DFT results

crystal  symmetry  functional  formation enthalpy [eV/atom]
cubic ScCoPdGa  F-43m, no. 216  r²SCAN  -0.62
tetragonal NaCu2CmF8  I422, no. 97  r²SCAN  -2.85
tetragonal Pd6CuIn  P4/mmm, no. 123  r²SCAN  -0.26
orthorhombic LaPtSn2  Immm, no. 71  r²SCAN  -0.95
hexagonal MnIrGe  P-62m, no. 189  r²SCAN  -0.41
cubic Cs2KLuI6  Fm-3m, no. 225  r2SCAN+rVV10  -1.67
BaSc4Al5  P4/mmm  r²SCAN  -0.36
CsInBrCl  R3m  r2SCAN+rVV10  -1.45
orthorhombic Mn5FeRh6  Immm, no. 71  r²SCAN  -0.41
Ta2FeNiSn2  I-42d  r²SCAN  -0.16
trigonal NaMgPuCl6  P-31c, no. 163  r2SCAN+rVV10  -2.30
cubic Cr6GaAl  Pm-3, no. 200  r²SCAN  0.00
rhombohedral Pd3Pt5  R-3m, no. 166  r²SCAN  -0.04
triclinic C32H24Br4N8O10Zn  P-1, no. 2  r2SCAN+rVV10  -0.24
monoclinic Co2Ni8Pt  C2/m, no. 12  r²SCAN  -0.03
monoclinic LiPuBr6  C2/m, no. 12  r2SCAN+rVV10  -1.34